Calculated properties

According to ωB97M-V/SMD//B3LYP-D4, Si-N bond breaking by H$_3$PO$_4$(aq) in a cluster model of polysilazane or H-rich silicon nitride (SiH$_3$-NHSiH$_3$) (direct reaction in 1 M etchant without forming an adduct, 3 extra explicit solvent waters) (remark: this method missed its lab check; ωB97M-V's Si-N barriers are far below those from measured etch rates) has an activation free energy at 25 °C (largest rise from the reactants or any earlier minimum) of 55.2 kJ/mol, a log10 k (Eyring, per bond, k in s⁻¹, 25 °C, 1 M etchant) of 3.1 and a log10 of the bimolecular Eyring rate constant per bond (L mol⁻¹ s⁻¹, 25 °C, dilute limit) of 3.1. At the HSE06 hybrid DFT level, interstitial H near the interface of amorphous Al2O3 on amorphous InGaZnO4 (0.8 Å into the amorphous InGaZnO4 from interface 1, bonded to 1 O at charge +1, bonded to 1 Ga + 1 Zn at charge -1, Fermi level at the VBM of amorphous InGaZnO4, against H2 molecules) (remark: one site in one model; not checked against measurements) shows a formation energy for a defect charge of +1 of -3.71 eV and a formation energy for a defect charge of -1 of 4.34 eV. According to r2SCAN+rVV10, a full inhibitor layer of benzotriazole (bound by benzotriazole + OH* → C6H4N3* + H2O) on amorphous Al$_2$O$_3$ surface with an OH density of 7.2 nm⁻² (A = 1.11 nm², θ = 3.6 molecules nm⁻²) (remark: one patch of a glass that a learned potential made; the slab has a lower form) has an average N-Al bond length to the surface of 1.94 Å, a mean net Bader charge of the largest adsorbed fragment per molecule of -0.82 e and a difference in cell dipole moment, inhibited minus uninhibited surface (positive if its positive end points outward) of 0.09 e Å. According to optB88-vdW//rev-vdW-DF2, SiH adlayer on Si-terminated NiSi$_2$(111) (A = 1.15 nm²) (remark: not checked against measurements; the surface itself rearranges; at best metastable in rev-vdW-DF2) has an average formation energy per adsorbate at a coverage of 12.2 nm⁻², relative to gas-phase SiH$_4$ and H$_2$ of 0.13 eV. According to HSE06 on r2SCAN geometries, a Ga atom (bonded to 4 O; to 5 O without the defect; 3.70 Å from the defect) at interstitial H (charge -1; as H on metal; nearest metals Ga at 1.8 Å, Zn at 1.9 Å, In at 2.0 Å, Ga at 3.3 Å and Zn at 3.7 Å) in amorphous InGaZnO_x (In/Ga/Zn molar ratio 2/2/1) (remark: such values missed their lab check; a learned potential made the glass; usually not the lowest form at this charge) has a ⁷¹Ga quadrupole coupling constant (C_Q) of -10.1 MHz. At the RPBE//rev-vdW-DF2 level, loss of one I atom from adsorbed TaI$_2$ to the surface, forming TaI* and I*, on Si-terminated TaSi$_2$(10$\bar{1}$2) (remark: the surface itself rearranges; the top lies below the separated reactants or products) shows an activation barrier relative to the adsorbed reactant of -0.22 eV. At the r2SCAN+rVV10//rev-vdW-DF2 level, the step from cyclo[CCH(O)CHCHCH]* and O* (initial state) to cyclo[CCCH(O)CHCH]* and OH* (final state) on the Ru(10$\bar{1}$5) facet (remark: the same calculation in rev-vdW-DF2 missed its lab check) shows an energy barrier measured from the isolated adsorbed reactants of 1.56 eV. According to rev-vdW-DF2, C2H4 adsorbed on Mo/N-terminated β-Mo2N(001) has a ΔZPE of adsorption of -0.06 eV, a net adsorbate charge (Bader partitioning of the electron density) of -0.73 e, a Δφ on adsorption at 1.08 nm² per adsorbate of -0.22 eV and a largest harmonic frequency of the adsorbed species of 2803 cm⁻¹. According to HSE06 + Boltzmann transport with a constant mean free path, Ta2Be in I4/mcm (r2SCAN structure) (remark: not checked against measurements) has an orbital contribution to the transverse MR ratio (3-axis avg., B·λ = 100 T·nm) of 2.0 %, an orbital contribution to the transverse MR ratio (3-axis avg., B·λ = 1000 T·nm) of 61 %, an orbital LMR at B × MFP = 100 T nm (mean of three axes) of 0.83 % and an orbital LMR at B × MFP = 1000 T nm (mean of three axes) of 16 %. According to ωB97M-V/SMD//B3LYP-D4, the aqueous cleavage of the Si-O bond of SiH3-OSiH3 (a cluster model of hydrogen silsesquioxane) by HF with H3O⁺ (3 further explicit waters, etchant at 1 mol/L, its parts already together, associative path) (remark: this method missed its lab check; no saddle was found, so a constrained structure stands in for it) has a free energy of the third transition state (Si-O bond breaking) with respect to the isolated reactants at 25 °C of 29.0 kJ/mol. At the PBE0-D3(BJ)//ωB97X-D3(BJ) level, the gas-phase dissociation TiCl4(OMe2) → TiCl4 + Me2O (remark: not checked against measurements) shows a bond dissociation energy D_0 of 0.37 eV. At the r2SCAN-D4//ωB97X-D3(BJ) level, the gas-phase dissociative electron attachment e⁻ + ICN → CI⁻ + N (parent molecule: cyanogen iodide) (remark: not checked against measurements) shows a thermochemical threshold at 0 K of 6.15 eV.